initially unpassivated RuAl(110) with chlorine adsorbed to an areal density of 16.0 atoms/nm², surface unit cell of 1.00 nm²; r2SCAN+rVV10 (remark: a rebuilt layer, which a real surface needn't reach; from a provisional projection; r2SCAN+rVV10's magnetism here may be an artefact); initial mean ICOHP of intact Al–Ru backbonds, surface Al later bonded to 1 added Cl -1.89 eV; back-bond strength as mean ICOHP after modification, intact Al–Ru bonds of surface Al bonded to 1 added Cl -1.62 eV
Ru(0001) slab, initially bare, with Br surface coverage of 1.3 atoms per square nanometre, surface unit cell of 0.76 nm²; r2SCAN+rVV10 (remark: from a provisional projection); initial-state average ICOHP of the back bonds to Ru left unbroken, for surface Ru that gains 1 added Br neighbors -1.57 eV; average back-bond ICOHP to Ru after surface modification (unbroken bonds, surface Ru with 1 added Br) -1.49 eV